First-principles data

According to RPA, on RPBE's structures, Ti12Pt2Au4C9 (001) (space group C2/m) (sites: 1) has an E_ads(F) from the RPA of 0.46 eV.